compound	method	remark	electron barrier [eV]	hole barrier [eV]
magnesium/In$_{2}$AsP(110)	r2SCAN with HSE06 band edges	this method failed a lab check: a barrier's change between two contacts on one III–V crystal; this method failed a lab check: a barrier's change between two nitrides or other such compounds on Si or Ge	-0.25	1.00
orthorhombic copper germanium telluride (010)/cubic indium arsenide (110) contact	r2SCAN+rVV10 with HSE06 band edges	this method failed a lab check: a barrier's change between two metals on one substrate	0.09	0.20
zirconium disilicide/SiGe(110)	r2SCAN with HSE06 band edges	-	0.65	0.38
Zr$_{3}$Ga$_{2}$/indium arsenide (100)	r2SCAN with HSE06 band edges	this method failed its lab check	-0.42	0.67